{"formula": "gas-phase reaction MoOI4 → MoI4 + O", "xc": "optB88-vdW//PBE0-D3(BJ)", "remark": "not checked against measurements", "reaction enthalpy at 298 K [kJ/mol]": 525.0}
{"formula": "gas-phase reaction SiH3OC(CF3)(CHC(CF3)(O)) → SiH3OC(CF3)(CHCO) + CF3", "xc": "CCSD(T)//PBE0-D3(BJ)", "remark": "not checked against measurements", "reaction enthalpy at 298 K [kJ/mol]": 352.1}
{"formula": "the gas-phase reaction Zr(NHEt)(NMe2)3 → Zr(NH2)(NMe2)3 + C2H4", "xc": "ωB97M-V//PBE0-D3(BJ)", "remark": "not checked against measurements", "reaction enthalpy at 298 K [kJ/mol]": 65.6, "Gibbs energy of reaction at 298 K and 1 bar [kJ/mol]": 15, "Gibbs energy of reaction at 500 K and 1 bar [kJ/mol]": -22, "Gibbs energy of reaction at 700 K and 1 bar [kJ/mol]": -59}
{"formula": "gas-phase reaction Hf(NMe2)3(OiPr) → HfH(NMe2)3 + Me2CO", "xc": "ωB97M(2)//PBE0-D3(BJ)", "remark": "not checked against measurements", "reaction enthalpy at 298 K [kJ/mol]": 218.0}
{"formula": "gas-phase reaction SiHMe3 + HF → SiMe3F + H2", "xc": "ωB97M(2)//PBE0-D3(BJ)", "reaction enthalpy at 298 K [kJ/mol]": -139.8}
{"formula": "gas-phase ligand-exchange reaction Rh(CH2CHCH2)3 + AlI3 → Rh(CH2CHCH2)2I + Al(CH2CHCH2)I2", "xc": "r2SCAN-D4//ωB97X-D3(BJ)", "remark": "not checked against measurements", "reaction enthalpy at 298 K [kJ/mol]": 47.6}
{"formula": "gas-phase reaction Al(NMe2)3 + HF → AlF(NMe2)2 + HNMe2", "xc": "CCSD(T)//PBE0-D3(BJ)", "remark": "not checked against measurements", "reaction enthalpy at 298 K [kJ/mol]": -101.3}
{"formula": "gas-phase reaction Si(CH3)3(OCH3) + SiH(OSiH3)3 → SiH(CH3)3 + Si(OCH3)(OSiH3)3", "case": "second reactant: a molecular model of a hydride; surface modeled: silica", "xc": "PBE0-D3(BJ)//ωB97X-D3(BJ)", "remark": "not checked against measurements", "reaction enthalpy at 298 K [kJ/mol]": -14.9}
{"formula": "gas-phase abstraction Pt(CH3)3Cp + H → Pt(CH2)(CH3)2Cp + H2", "xc": "PBE0-D3(BJ)//ωB97X-D3(BJ)", "remark": "the same calculation in ωB97M-V missed its lab check on transition metals' reaction enthalpies", "reaction enthalpy at 298 K [kJ/mol]": -12.5}
{"formula": "gas-phase reaction ZnH(hmds) → Zn + SiMe3(NHSiMe3)", "case": "hmds: bis(trimethylsilyl)amido", "xc": "r2SCAN-D4//PBE0-D3(BJ)", "remark": "not checked against measurements", "reaction enthalpy at 298 K [kJ/mol]": 50.1}
{"formula": "homogeneous gas-phase silylation step Ti(CH3)Cl3 + SiH4 → Ti(SiH3)(CH3)Cl2 + HCl", "xc": "ωB97M-V//ωB97X-D3(BJ)", "remark": "not checked against measurements", "reaction enthalpy at 298 K [kJ/mol]": 179.0, "Gibbs energy of reaction at 100 °C and 1 bar [kJ/mol]": 169.0, "Gibbs energy of reaction at 200 °C and 1 bar [kJ/mol]": 166.8, "Gibbs energy of reaction at 300 °C and 1 bar [kJ/mol]": 164.6, "Gibbs energy of reaction at 400 °C and 1 bar [kJ/mol]": 162.4}
{"formula": "gas-phase reaction PH2Et → PH3 + C2H4", "xc": "r2SCAN-D4//PBE0-D3(BJ)", "remark": "not checked against measurements", "reaction enthalpy at 298 K [kJ/mol]": 106.5}
{"formula": "gas-phase reaction N2O → N2 + O", "xc": "PBE0-D3(BJ)", "remark": "not checked against measurements", "reaction enthalpy at 298 K [kJ/mol]": 201.0, "reaction entropy at 298 K and 1 bar [J/(mol K)]": 133}
{"formula": "gas-phase reaction Al(N(CH3)2)2Br → Al(N(CH3)2)(CH3N)Br + CH3", "xc": "ωB97M-V//PBE0-D3(BJ)", "remark": "not checked against measurements", "reaction enthalpy at 298 K [kJ/mol]": 363.6}
{"formula": "gas-phase reaction Sb(OiPr)3 → SbH(OiPr)2 + Me2CO", "xc": "ωB97M(2)//PBE0-D3(BJ)", "remark": "not checked against measurements", "reaction enthalpy at 298 K [kJ/mol]": 111.1}
{"formula": "gas-phase reaction CH3C(CH2)NC(CH3)NCCH2 → CH3C(CH2)NCCH3 + CH2CN", "xc": "ωB97M(2)//PBE0-D3(BJ)", "remark": "not checked against measurements", "reaction enthalpy at 298 K [kJ/mol]": 236.2}
{"formula": "gas-phase reaction Sc(MeCp)3 → Sc(cyclo[C(CH2)CHCHCHCH])(MeCp) + MeCpH", "case": "MeCpH: 1-methylcyclopentadiene", "xc": "PBE0-D3(BJ)", "remark": "not checked against measurements", "reaction enthalpy at 298 K [kJ/mol]": 195.5, "reaction entropy at 298 K and 1 bar [J/(mol K)]": 182}
{"formula": "gas-phase ligand-exchange reaction RhCl3 + Al(C2H5)3 → Rh(C2H5)Cl2 + Al(C2H5)2Cl", "xc": "r2SCAN-D4//ωB97X-D3(BJ)", "remark": "not checked against measurements; a ground state's spin is unsure", "reaction enthalpy at 298 K [kJ/mol]": -199.8}
{"formula": "formation of In(SiCl2F)F2 from InF3 and SiCl2 via gas-phase insertion", "xc": "r2SCAN-D4//ωB97X-D3(BJ)", "reaction enthalpy at 298 K [kJ/mol]": -294.5}
{"formula": "gas-phase reaction Ta(NtBu)H(NMe2)2 → Ta(NtBu)(NMe2) + HNMe2", "xc": "ωB97M-V//PBE0-D3(BJ)", "remark": "not checked against measurements", "reaction enthalpy at 298 K [kJ/mol]": 336.2, "Gibbs energy of reaction at 298 K and 1 bar [kJ/mol]": 286, "Gibbs energy of reaction at 500 K and 1 bar [kJ/mol]": 250, "Gibbs energy of reaction at 700 K and 1 bar [kJ/mol]": 216}
{"formula": "the gas-phase reaction InMe3 + H2O → InMe2(OH) + CH4", "xc": "r2SCAN-D4//PBE0-D3(BJ)", "remark": "not checked against measurements", "reaction enthalpy at 298 K [kJ/mol]": -78.8}
{"formula": "gas-phase reaction Ir(CH2CHCHCH2)Cp → Ir(CH2CHCHCH2) + Cp", "xc": "ωB97M-V//PBE0-D3(BJ)", "remark": "not checked against measurements", "reaction enthalpy at 298 K [kJ/mol]": 532.9}
{"formula": "the gas-phase reaction WCl5 + HF → WFCl4 + HCl", "xc": "PBE0-D3(BJ)", "remark": "spin-orbit coupling is treated only roughly", "reaction enthalpy at 298 K [kJ/mol]": -9.5, "reaction entropy at 298 K and 1 bar [J/(mol K)]": 10}
{"formula": "gas-phase reaction Zr(NEt2)(OMe)3 → Zr(NHEt)(OMe)3 + C2H4", "xc": "r2SCAN-D4//PBE0-D3(BJ)", "remark": "not checked against measurements", "reaction enthalpy at 298 K [kJ/mol]": 84.4}